Relaxed structures from a DFT study of SiH2I2 adsorbed on Si-terminated TaSi2(10-12) precovered with 7.9 Br per nm²

They can include metastable forms and reference structures, such as a clean host or a free molecule. Learned potentials proposed many of the starting structures, and made any amorphous part.

A slab (Br12H2I2Si61Ta27), relaxed in rev-vdW-DF2 with the first 45 atoms held:
104
Lattice="14.3049 0 0 -4.6427 10.6756 0 0 0 27.5" pbc="T T F"
Si 10.787 1.638 6
Si 6.519 2.264 6.038
Si -0.298 5.197 6
Si 9.74 5.822 6.038
Si 2.923 8.755 6
Si -1.344 9.381 6.038
Si 13.721 0.529 6.488
Si 2.636 4.087 6.488
Si 5.857 7.646 6.488
Ta 8.317 0.564 6.88
Si 4.068 1.101 6.86
Ta 11.538 4.123 6.88
Si 7.289 4.66 6.86
Ta 0.454 7.681 6.88
Si 10.509 8.218 6.86
Ta 0.257 3.004 7.31
Ta 3.478 6.563 7.31
Ta 6.698 10.121 7.31
Ta 1.67 0.107 7.74
Ta 4.891 3.665 7.74
Ta 8.112 7.224 7.74
Si 9.069 3.049 7.759
Si -2.015 6.607 7.759
Si 1.205 10.166 7.759
Si 12.182 1.921 8.132
Si 1.098 5.48 8.132
Si 4.319 9.038 8.132
Si 6.761 2.045 8.581
Si 2.493 2.671 8.62
Si 9.981 5.604 8.581
Si 5.714 6.229 8.62
Si -1.103 9.162 8.581
Si 8.935 9.788 8.62
Si 9.695 0.936 9.069
Si -1.389 4.494 9.069
Si 1.831 8.053 9.069
Si 0.042 1.508 9.442
Si 3.263 5.067 9.442
Si 6.483 8.625 9.442
Ta 4.291 0.971 9.461
Ta 7.512 4.53 9.461
Ta 10.733 8.088 9.461
Ta 10.536 3.411 9.891
Ta -0.548 6.97 9.891
Ta 2.672 10.528 9.891
Ta 11.95 0.517 10.271
Si 5.045 3.454 10.305
Ta 0.853 4.091 10.314
Si 8.263 7.001 10.317
Ta 4.098 7.62 10.336
Si -2.776 10.572 10.347
Si 8.183 2.313 10.694
Si 11.33 5.884 10.675
Si 0.271 9.432 10.698
Si 2.687 2.426 11.132
Si 4.938 10.21 11.127
Si 12.807 3.105 11.158
Si 1.729 6.68 11.197
Si 9.144 9.568 11.211
Si 5.88 6.005 11.305
Si 5.697 1.334 11.701
Si 8.861 4.907 11.748
Si -2.213 8.466 11.832
Ta 6.765 8.548 11.946
Ta 0.272 1.438 12.031
Ta 3.483 4.881 11.985
Si 2.443 8.99 12.046
Si 10.408 1.89 12.133
Si -0.922 5.464 12.059
Ta 6.507 3.748 12.42
Ta 9.745 7.347 12.397
Ta 3.307 0.245 12.54
Ta 7.993 0.773 12.805
Ta 11.107 4.385 12.788
Si 12.228 0.343 12.85
Ta 0.082 7.94 12.86
Si 1.129 5.171 12.997
Si 4.472 8.142 12.979
Si 4.152 2.684 13.196
Si -3.739 9.936 13.188
Si 7.395 6.325 13.278
Si 8.785 3.11 13.495
Si 0.996 10.283 13.472
Si 12.845 2.657 13.735
Si 1.746 2.963 13.73
Si -2.288 6.653 13.729
Si 5.482 10.229 13.84
Br 3.944 6.259 14.314
Br 9.445 8.713 14.824
Br 5.602 3.351 15.012
Br -1.822 10.394 15.141
Br 0.897 7.561 15.234
Br 6.938 0.245 15.284
Br 9.949 4.018 15.261
Br 7.237 6.349 15.575
Br 12.932 2.001 15.932
Br 1.96 3.277 15.984
Br -2.262 6.615 16.021
Br 5.781 9.82 16.059
H 6.019 4.106 18.127
I 8.545 2.085 18.36
I 4.591 1.215 18.498
Si 6.306 2.905 18.955
H 6.294 3.217 20.406

A slab (Br12H2I2Si61Ta27), relaxed in rev-vdW-DF2 with the first 45 atoms held:
104
Lattice="14.3049 0 0 -4.6427 10.6756 0 0 0 27.5" pbc="T T F"
Si 10.787 1.638 6
Si 6.519 2.264 6.038
Si -0.298 5.197 6
Si 9.74 5.822 6.038
Si 2.923 8.755 6
Si -1.344 9.381 6.038
Si 13.721 0.529 6.488
Si 2.636 4.087 6.488
Si 5.857 7.646 6.488
Ta 8.317 0.564 6.88
Si 4.068 1.101 6.86
Ta 11.538 4.123 6.88
Si 7.289 4.66 6.86
Ta 0.454 7.681 6.88
Si 10.509 8.218 6.86
Ta 0.257 3.004 7.31
Ta 3.478 6.563 7.31
Ta 6.698 10.121 7.31
Ta 1.67 0.107 7.74
Ta 4.891 3.665 7.74
Ta 8.112 7.224 7.74
Si 9.069 3.049 7.759
Si -2.015 6.607 7.759
Si 1.205 10.166 7.759
Si 12.182 1.921 8.132
Si 1.098 5.48 8.132
Si 4.319 9.038 8.132
Si 6.761 2.045 8.581
Si 2.493 2.671 8.62
Si 9.981 5.604 8.581
Si 5.714 6.229 8.62
Si -1.103 9.162 8.581
Si 8.935 9.788 8.62
Si 9.695 0.936 9.069
Si -1.389 4.494 9.069
Si 1.831 8.053 9.069
Si 0.042 1.508 9.442
Si 3.263 5.067 9.442
Si 6.483 8.625 9.442
Ta 4.291 0.971 9.461
Ta 7.512 4.53 9.461
Ta 10.733 8.088 9.461
Ta 10.536 3.411 9.891
Ta -0.548 6.97 9.891
Ta 2.672 10.528 9.891
Ta 11.935 0.519 10.294
Si 5.041 3.436 10.317
Ta 0.867 4.059 10.344
Si 8.305 7.02 10.329
Ta 4.085 7.639 10.272
Si -2.817 10.575 10.306
Si 8.123 2.33 10.692
Si 11.355 5.862 10.693
Si 0.324 9.431 10.692
Si 1.717 6.651 11.122
Si 9.135 9.564 11.13
Si 12.781 3.095 11.233
Si 5.907 6.006 11.188
Si 4.952 10.244 11.168
Si 2.655 2.444 11.304
Si 8.852 4.905 11.746
Si -2.146 8.473 11.674
Si 5.639 1.353 11.757
Ta 3.548 4.991 11.942
Ta 0.239 1.319 12.016
Ta 6.723 8.574 12.024
Si 10.219 1.903 12.101
Si -0.782 5.396 12.061
Si 2.555 9.004 12.134
Ta 3.287 0.187 12.419
Ta 6.524 3.797 12.395
Ta 9.76 7.361 12.486
Ta 7.886 0.822 12.792
Si 4.389 7.464 12.847
Ta 0.146 7.889 12.799
Ta 11.058 4.475 12.889
Si 1.266 4.609 12.99
Si 7.342 6.358 13.101
Si 12.246 1.794 13.203
Si -3.696 9.771 13.205
Si 4.186 2.784 13.283
Si -2.167 6.75 13.434
Si 0.928 10.22 13.489
Si 8.788 3.081 13.731
Si 4.996 9.784 13.732
Si 8.198 10.103 13.658
Si 2.295 6.69 13.834
Br 0.875 2.665 14.3
Br 6.305 5.218 14.844
Br 9.712 6.134 14.939
Br -2.233 10.455 15.02
Br 12.066 3.328 15.11
Br 6.715 0.418 15.279
Br -0.903 7.325 15.305
Br 4.076 2.813 15.581
Br 5.106 9.169 15.933
Br 8.457 10.232 15.937
Br 8.809 2.955 16.042
Br 2.659 6.363 16.06
H 0.136 4.66 16.625
Si 0.029 4.423 18.084
I 0.714 2.107 18.506
I 12.001 4.86 18.72
H 0.903 5.328 18.874

A slab (Br12H2I2Si61Ta27), relaxed in rev-vdW-DF2 with the first 45 atoms held:
104
Lattice="14.3049 0 0 -4.6427 10.6756 0 0 0 27.5" pbc="T T F"
Si 10.787 1.638 6
Si 6.519 2.264 6.038
Si -0.298 5.197 6
Si 9.74 5.822 6.038
Si 2.923 8.755 6
Si -1.344 9.381 6.038
Si 13.721 0.529 6.488
Si 2.636 4.087 6.488
Si 5.857 7.646 6.488
Ta 8.317 0.564 6.88
Si 4.068 1.101 6.86
Ta 11.538 4.123 6.88
Si 7.289 4.66 6.86
Ta 0.454 7.681 6.88
Si 10.509 8.218 6.86
Ta 0.257 3.004 7.31
Ta 3.478 6.563 7.31
Ta 6.698 10.121 7.31
Ta 1.67 0.107 7.74
Ta 4.891 3.665 7.74
Ta 8.112 7.224 7.74
Si 9.069 3.049 7.759
Si -2.015 6.607 7.759
Si 1.205 10.166 7.759
Si 12.182 1.921 8.132
Si 1.098 5.48 8.132
Si 4.319 9.038 8.132
Si 6.761 2.045 8.581
Si 2.493 2.671 8.62
Si 9.981 5.604 8.581
Si 5.714 6.229 8.62
Si -1.103 9.162 8.581
Si 8.935 9.788 8.62
Si 9.695 0.936 9.069
Si -1.389 4.494 9.069
Si 1.831 8.053 9.069
Si 0.042 1.508 9.442
Si 3.263 5.067 9.442
Si 6.483 8.625 9.442
Ta 4.291 0.971 9.461
Ta 7.512 4.53 9.461
Ta 10.733 8.088 9.461
Ta 10.536 3.411 9.891
Ta -0.548 6.97 9.891
Ta 2.672 10.528 9.891
Ta 11.946 0.501 10.304
Si 5.046 3.435 10.321
Ta 0.868 4.061 10.302
Si 8.258 7.03 10.317
Ta 4.095 7.61 10.344
Si -2.781 10.57 10.35
Si 8.173 2.314 10.67
Si 11.358 5.892 10.658
Si 0.311 9.434 10.699
Si 2.731 2.421 11.162
Si 1.709 6.662 11.206
Si 9.144 9.572 11.228
Si 4.899 10.219 11.175
Si 12.82 3.072 11.315
Si 5.885 5.965 11.254
Si 5.659 1.318 11.643
Si 8.878 4.94 11.682
Si -2.219 8.483 11.761
Ta 0.341 1.386 12.019
Ta 3.488 4.889 12.009
Si -0.857 5.476 12.006
Ta 6.714 8.549 11.95
Si 10.455 1.95 12.111
Si 2.447 9.031 12.185
Ta 6.55 3.726 12.435
Ta 9.746 7.335 12.396
Ta 3.399 0.192 12.496
Ta 11.129 4.506 12.8
Ta 0.039 7.973 12.805
Ta 7.892 0.942 12.857
Si 4.427 7.885 12.927
Si 11.936 0.333 12.98
Si 1.153 5.264 13.112
Si -3.678 9.916 13.229
Si 4.119 2.662 13.278
Si 7.343 6.336 13.252
Si 8.921 3.209 13.404
Si 1.722 3.01 13.643
Si -2.249 6.779 13.684
Si 5.196 9.991 13.823
Si 1.106 10.27 13.751
Si 13.509 1.467 14.309
H 8.724 0.446 14.432
H 6.627 3.804 14.373
Br 4.033 6.093 14.374
Br 9.272 8.604 14.726
Br 12.681 3.601 14.846
Si 6.874 2.214 14.875
Br 0.897 6.734 15.026
Br -2.019 10.286 15.036
Br 9.702 4.533 15.117
Br 7.037 6.389 15.56
Br 1.555 3.331 15.973
Br -2.328 6.897 16.015
Br 5.53 9.595 16.033
Br 1.427 9.812 16.006
I 4.64 2.536 16.063
Br 13.521 0.731 16.442
I 8.1 2.267 17.099

A slab (Br12H2I2Si61Ta27), relaxed in rev-vdW-DF2 with the first 45 atoms held:
104
Lattice="14.3049 0 0 -4.6427 10.6756 0 0 0 27.5" pbc="T T F"
Si 10.787 1.638 6
Si 6.519 2.264 6.038
Si -0.298 5.197 6
Si 9.74 5.822 6.038
Si 2.923 8.755 6
Si -1.344 9.381 6.038
Si 13.721 0.529 6.488
Si 2.636 4.087 6.488
Si 5.857 7.646 6.488
Ta 8.317 0.564 6.88
Si 4.068 1.101 6.86
Ta 11.538 4.123 6.88
Si 7.289 4.66 6.86
Ta 0.454 7.681 6.88
Si 10.509 8.218 6.86
Ta 0.257 3.004 7.31
Ta 3.478 6.563 7.31
Ta 6.698 10.121 7.31
Ta 1.67 0.107 7.74
Ta 4.891 3.665 7.74
Ta 8.112 7.224 7.74
Si 9.069 3.049 7.759
Si -2.015 6.607 7.759
Si 1.205 10.166 7.759
Si 12.182 1.921 8.132
Si 1.098 5.48 8.132
Si 4.319 9.038 8.132
Si 6.761 2.045 8.581
Si 2.493 2.671 8.62
Si 9.981 5.604 8.581
Si 5.714 6.229 8.62
Si -1.103 9.162 8.581
Si 8.935 9.788 8.62
Si 9.695 0.936 9.069
Si -1.389 4.494 9.069
Si 1.831 8.053 9.069
Si 0.042 1.508 9.442
Si 3.263 5.067 9.442
Si 6.483 8.625 9.442
Ta 4.291 0.971 9.461
Ta 7.512 4.53 9.461
Ta 10.733 8.088 9.461
Ta 10.536 3.411 9.891
Ta -0.548 6.97 9.891
Ta 2.672 10.528 9.891
Ta 11.945 0.497 10.247
Si 5.034 3.476 10.335
Ta 0.865 4.063 10.281
Ta 4.082 7.647 10.3
Si -2.795 10.559 10.329
Si 8.272 7.021 10.354
Si 8.196 2.32 10.743
Si 11.394 5.884 10.693
Si 0.302 9.43 10.663
Si 2.674 2.424 11.212
Si 1.741 6.637 11.196
Si 9.164 9.548 11.245
Si 4.929 10.252 11.241
Si 12.755 3.066 11.287
Si 5.858 6.07 11.26
Si 5.708 1.39 11.642
Si 8.85 4.946 11.64
Si -2.232 8.475 11.812
Ta 6.78 8.562 11.933
Ta 0.255 1.381 11.972
Ta 3.448 4.898 11.993
Si -0.751 5.414 12.139
Si 2.52 8.989 12.097
Si 10.497 1.863 12.15
Ta 3.392 0.22 12.411
Ta 6.53 3.847 12.472
Ta 9.723 7.282 12.589
Ta 11.098 4.53 12.823
Ta 0.107 7.994 12.778
Si 12.132 0.273 12.891
Si 1.052 3.87 12.87
Ta 7.899 0.877 12.965
Si 4.157 2.725 13.228
Si -3.65 10.01 13.248
Si 4.629 8.822 13.267
Si 8.913 3.198 13.401
Si 7.191 6.404 13.353
Si 1.063 10.282 13.517
Si -2.064 6.813 13.718
H 6.326 4.957 13.928
Si 1.377 5.972 13.892
Si -0.367 2.099 14.249
Br 3.783 6.274 14.276
H 7.059 1.225 14.707
Si 6.688 2.804 14.781
Br 9.576 5.542 14.805
Br 9.341 8.866 14.84
Br 12.229 3.512 15.018
Br -1.977 10.497 14.951
Si 4.453 10.417 15.055
Br 0.793 8.796 15.342
Br 6.706 6.938 15.638
Br 11.125 0.269 15.945
I 4.344 2.647 16.024
Br -2.086 7.019 16.016
Br 1.112 5.325 16.095
Br 0.246 1.643 16.376
I 8.041 3.146 16.864
Br 3.537 9.691 16.989

A slab (Br12H2I2Si61Ta27), relaxed in rev-vdW-DF2 with the first 45 atoms held:
104
Lattice="14.3049 0 0 -4.6427 10.6756 0 0 0 27.5" pbc="T T F"
Si 10.787 1.638 6
Si 6.519 2.264 6.038
Si -0.298 5.197 6
Si 9.74 5.822 6.038
Si 2.923 8.755 6
Si -1.344 9.381 6.038
Si 13.721 0.529 6.488
Si 2.636 4.087 6.488
Si 5.857 7.646 6.488
Ta 8.317 0.564 6.88
Si 4.068 1.101 6.86
Ta 11.538 4.123 6.88
Si 7.289 4.66 6.86
Ta 0.454 7.681 6.88
Si 10.509 8.218 6.86
Ta 0.257 3.004 7.31
Ta 3.478 6.563 7.31
Ta 6.698 10.121 7.31
Ta 1.67 0.107 7.74
Ta 4.891 3.665 7.74
Ta 8.112 7.224 7.74
Si 9.069 3.049 7.759
Si -2.015 6.607 7.759
Si 1.205 10.166 7.759
Si 12.182 1.921 8.132
Si 1.098 5.48 8.132
Si 4.319 9.038 8.132
Si 6.761 2.045 8.581
Si 2.493 2.671 8.62
Si 9.981 5.604 8.581
Si 5.714 6.229 8.62
Si -1.103 9.162 8.581
Si 8.935 9.788 8.62
Si 9.695 0.936 9.069
Si -1.389 4.494 9.069
Si 1.831 8.053 9.069
Si 0.042 1.508 9.442
Si 3.263 5.067 9.442
Si 6.483 8.625 9.442
Ta 4.291 0.971 9.461
Ta 7.512 4.53 9.461
Ta 10.733 8.088 9.461
Ta 10.536 3.411 9.891
Ta -0.548 6.97 9.891
Ta 2.672 10.528 9.891
Ta 11.964 0.504 10.342
Si 5.095 3.483 10.34
Ta 0.865 4.083 10.276
Si 8.281 7.014 10.318
Ta 4.075 7.649 10.315
Si -2.825 10.544 10.312
Si 8.148 2.313 10.705
Si 11.411 5.886 10.704
Si 0.25 9.418 10.659
Si 12.802 3.108 11.133
Si 5.922 5.999 11.127
Si 2.687 2.457 11.192
Si 1.718 6.665 11.158
Si 4.951 10.257 11.213
Si 9.111 9.551 11.316
Si 5.678 1.418 11.739
Si 8.916 4.893 11.717
Si -2.211 8.467 11.822
Ta 0.325 1.438 11.946
Ta 3.497 5.009 12.026
Ta 6.713 8.458 11.984
Si 2.326 8.995 12.023
Si 10.311 1.882 12.063
Si -0.692 5.481 12.181
Ta 3.341 0.248 12.338
Ta 9.778 7.287 12.433
Ta 6.507 3.839 12.58
Ta 11.214 4.362 12.799
Ta 0.067 8.002 12.83
Ta 7.918 0.825 12.894
Si 1.139 3.865 12.856
Si 12.339 1.004 12.973
Si 4.367 8.72 12.996
Si 4.117 2.803 13.123
Si 7.399 6.279 13.194
Si -3.645 9.913 13.264
Si 8.858 3.152 13.488
Si 0.995 10.321 13.554
Si 1.696 6.121 13.719
Si 5 6.506 13.731
Si -2.203 6.685 13.721
Si -0.98 3.093 13.84
Br 7.138 9.849 14.35
Br 3.296 1.512 14.863
Br 8.817 6.902 15.008
Br 6.231 3.473 15.21
Br 8.495 0.389 15.344
Br 10.16 3.776 15.287
Br 0.509 8.959 15.426
Br -3.694 9.853 15.542
Br 1.82 5.557 15.925
Br -0.649 2.634 16.039
Br -2.015 6.57 16.005
Br 5.167 6.874 15.983
I 5.244 1.242 18.381
H -0.426 8.849 18.578
I 2.792 8.541 18.835
Si 0.639 9.628 19.265
H 0.418 9.688 20.732
